First-principles data

hybrid DFT (HSE06) gives the Nb$_5$Te(010) surface [Cmmm, #65] (slab thickness = 13.7 Å) (remark: doubtful: it includes the strain energy of another functional's geometry) a γ$_{surf}$ of 3.04 J m-2. DFT (PBEsol) predicts that the Ag$_5$Pt(110) surface [P4/mmm, #123] (slab thickness = 6.0 Å) has a γ$_{surf}$ of 1.31 J m-2. hybrid DFT (HSE06) gives the HgSeTe$_4$Zn$_4$(010) surface [Cm, #8] (slab thickness = 8.6 Å) a γ$_{surf}$ of 0.22 J m-2. DFT (r2SCAN) predicts that the As$_6$Ca$_3$Hf$_2$Y(010) surface [C2/m, #12] (slab thickness = 17.8 Å) has a γ$_{surf}$ of 1.17 J m-2. mBEEF gives the In$_2$LaPd(001) surface [Cmcm, #63] (slab thickness = 11.2 Å) (remark: doubtful: it includes the strain energy of another functional's geometry) a γ$_{surf}$ of 1.02 J m-2. hybrid DFT (HSE06) predicts that the Ag$_5$AlLa$_6$(010) surface [Cmmm, #65] (slab thickness = 8.0 Å) (remark: doubtful: it includes the strain energy of another functional's geometry) has a γ$_{surf}$ of 0.74 J m-2. DFT (r2SCAN) predicts that the (11-20) surface of RbGdO2 [R-3m] (3.5 Å film) has a γ$_{surf}$ of 0.79 J m-2. rMS-RPBEl gives the BrCl$_2$RbSr(101) surface [P4/mbm, #127] (slab thickness = 4.7 Å) (remark: doubtful: it includes the strain energy of another functional's geometry) a γ$_{surf}$ of 0.17 J m-2. MACE-MPA-0 (machine-learned potential) predicts that the (100) surface of CaGeO3 perovskite [Pnma] (8.0 Å film) has a γ$_{surf}$ of 1.04 J m-2. HISS+SOC predicts that the (11-20) surface of Hf2S [P-3m1] (8.5 Å film) (remark: doubtful: it includes the strain energy of another functional's geometry) has a γ$_{surf}$ of 1.98 J m-2. DFT-LDA gives the La$_3$NiSn(10-10) surface [P6$_3$/mmc, #194] (slab thickness = 19.2 Å) (remark: doubtful: it includes the strain energy of another functional's geometry) a γ$_{surf}$ of 0.70 J m-2. DFT (r2SCAN) predicts that the (110) surface of ZnSe [P42/mnm] (12.1 Å film) (remark: doubtful: the cell's symmetry or starting geometry may have kept it from a lower structure) has a γ$_{surf}$ of 1.24 J m-2. In experiments on ZnSe (F-43m), the surface energy is 0.6 J/m² ((110) face, fracture energy, fracture experiments). CHGNet 0.3.0 (machine-learned potential) predicts that the 4H-Ag(10-11) surface [P6$_3$/mmc, #194] (slab thickness = 11.4 Å) has a γ$_{surf}$ of 0.54 J m-2. In experiments on Ag (Fm-3m), the mean surface energy is 1.14 J/m² (crystal-vapour). PET-OMat-S (machine-learned potential) gives the AuBiMg$_2$Pd$_4$(11-20) surface [R-3m, #166] (slab thickness = 11.3 Å) a γ$_{surf}$ of 0.81 J m-2. r2SCAN+SOC gives the AgSe$_2$Y(11-20) surface [P-3m1, #164] (slab thickness = 8.0 Å) (remark: doubtful: it includes the strain energy of another functional's geometry) a γ$_{surf}$ of 0.62 J m-2. PET-OMat-S+D3(BJ) (machine-learned potential) gives the (100) surface of CsRbPdSe2 [Imm2] (15.3 Å film) a γ$_{surf}$ of 0.75 J m-2.